r2SCAN+rVV10 on r2SCAN geometries run on an extra K atom in amorphous Ta2O5, charge +1, mean over cells (remark: not checked against measurements; a learned potential made the glass; a lower path may be missing) finished: effective migration barrier over 10 Å, measured from the lowest site = 2.75 eV